First-principles data

We ran r2SCAN meta-GGA on Pb2ZnSn3Se6 (space group #12) and found that its formation energy per atom is -0.5 eV atom⁻¹.
We ran r2SCAN meta-GGA on CsRbK2Br4 (space group #10) and found that its formation energy per atom is -2.1 eV atom⁻¹.
We ran HSE06 hybrid DFT on Ni3In2Ag (space group #191) (remark: doubtful: it includes the strain energy of another functional's geometry) and found that its formation energy per atom is 0.1 eV atom⁻¹.
When Na2LiRhH6 (space group P-3m1) is calculated with GGA-PBEsol, the formation energy per atom is -0.4 eV atom⁻¹.
We ran r2SCAN meta-GGA on Ga2Al3PAs4 (space group #160) and found that its formation energy per atom is -0.6 eV atom⁻¹.
We ran optB88-vdW on PtTlF6 (space group #12) and found that its formation energy per atom is -1.7 eV atom⁻¹.
We ran GGA-PBEsol on Mg2WRh3 (space group #123) and found that its formation energy per atom is -0.3 eV atom⁻¹.
When Na2BiInTe4 (space group #10) is calculated with r2SCAN meta-GGA, the formation energy per atom is -0.7 eV atom⁻¹.
When ScZrNi2 (space group #225) is calculated with r2SCAN meta-GGA, the formation energy per atom is -0.4 eV atom⁻¹.
We ran r²SCAN+D3(BJ)-ATM on Cs2GeF2Cl4 (space group #139) and found that its formation energy per atom is -2.1 eV atom⁻¹.
We ran MS0 on HfZrV2Si2 (space group #107) (remark: doubtful: it includes the strain energy of another functional's geometry) and found that its formation energy per atom is -0.7 eV atom⁻¹.
We ran AM05 on TiRuWN3 (space group P-6) (remark: doubtful: it includes the strain energy of another functional's geometry) and found that its formation energy per atom is -0.6 eV atom⁻¹.
When AlB2N2P (space group #156) is calculated with HSE06+D3(BJ), the formation energy per atom is -0.6 eV atom⁻¹.
When TaMo2N (space group #12) is calculated with r2SCAN meta-GGA, the formation energy per atom is -0.4 eV atom⁻¹.
When Gd3Na2InS6 (space group #12) is calculated with GGA-PBEsol, the formation energy per atom is -1.7 eV atom⁻¹.
When antiperovskite Ni3CuN is calculated with LAK, the formation energy per atom is 0.0 eV atom⁻¹.